{"compound": "PaSc3Os4", "space_group": "P4/mmm", "method": "r2SCAN meta-GGA", "net magnetic moment μ [μ_B/atom]": 0.0}
{"compound": "Ba1 K2 Sn1 Te4", "space_group": "I-42m", "method": "r2SCAN meta-GGA", "net magnetic moment μ [μ_B/atom]": 0.0}
{"compound": "Pd5Al3", "space_group": "Pbam", "method": "r2SCAN meta-GGA", "net magnetic moment μ [μ_B/atom]": 0.0}
{"compound": "Mn3 Ru1", "space_group": "P4/mmm", "method": "r2SCAN meta-GGA", "net magnetic moment μ [μ_B/atom]": 1.0}
{"compound": "Ag2 Mg7", "space_group": "C2/m", "method": "r2SCAN meta-GGA", "net magnetic moment μ [μ_B/atom]": 0.0}
{"compound": "Cu1 Ni2 Si4", "space_group": "R-3m", "method": "r2SCAN meta-GGA", "net magnetic moment μ [μ_B/atom]": 0.0}
{"compound": "Mn3Ni7Ge2", "space_group": "I4/mmm", "method": "r2SCAN meta-GGA", "net magnetic moment μ [μ_B/atom]": 1.2}
{"compound": "Ga1 Gd2 O7 Sb1", "space_group": "Imma", "method": "r2SCAN meta-GGA", "net magnetic moment μ [μ_B/atom]": 0.0}
{"compound": "Hf1 O9 Rb2 Si3", "space_group": "P63/m", "method": "HSE06 hybrid DFT", "net magnetic moment μ [μ_B/atom]": 0.0}
{"compound": "Ba7In3O2", "space_group": "Cmmm", "method": "r2SCAN meta-GGA", "remark": "the magnetic order is undecided", "net magnetic moment μ [μ_B/atom]": 0.0}
{"compound": "Sc3Au4Ga7", "space_group": "C2/m", "method": "r2SCAN meta-GGA", "net magnetic moment μ [μ_B/atom]": 0.0}
{"compound": "Ga1 Ni1 Sn1", "space_group": "F-43m", "method": "r2SCAN meta-GGA", "net magnetic moment μ [μ_B/atom]": 0.0}
{"compound": "PtGe2", "space_group": "Fm-3m", "method": "r2SCAN meta-GGA", "net magnetic moment μ [μ_B/atom]": 0.0}
{"compound": "SrMgIn3", "space_group": "I-4m2", "method": "r2SCAN meta-GGA", "net magnetic moment μ [μ_B/atom]": 0.0}
{"compound": "Ba3Lu2O6", "space_group": "Cmce", "method": "r2SCAN meta-GGA", "net magnetic moment μ [μ_B/atom]": 0.0}
{"compound": "Ba4Ce2In2O11", "space_group": "Pm", "method": "r2SCAN meta-GGA", "net magnetic moment μ [μ_B/atom]": 0.0}
{"compound": "F1 Sb1 Se2 Sr1", "space_group": "P4/nmm", "method": "rev-vdW-DF2", "net magnetic moment μ [μ_B/atom]": 0.0}
{"compound": "Ca1 Co1 O12 P3 Zr1", "space_group": "R3c", "method": "r²SCAN+U", "net magnetic moment μ [μ_B/atom]": 0.0}
{"compound": "ZrMoMn", "space_group": "Cmcm", "method": "r2SCAN meta-GGA", "net magnetic moment μ [μ_B/atom]": 0.0}
{"compound": "Ge1 Sc4 Te3", "space_group": "C2/m", "method": "r2SCAN meta-GGA", "net magnetic moment μ [μ_B/atom]": 0.0}
{"compound": "Cu4 Ho3 Sn4", "space_group": "C2/m", "method": "r2SCAN meta-GGA", "remark": "4f moments left out", "net magnetic moment μ [μ_B/atom]": 0.0}
{"compound": "Ge1 Hf2 O8 Zr1", "space_group": "I-42m", "method": "PBE0", "net magnetic moment μ [μ_B/atom]": 0.0}
{"compound": "Co2Si3", "space_group": "P-3m1", "method": "r2SCAN meta-GGA", "net magnetic moment μ [μ_B/atom]": 0.0}
{"compound": "PdAuSe4", "space_group": "P2/m", "method": "r2SCAN meta-GGA", "net magnetic moment μ [μ_B/atom]": 0.0}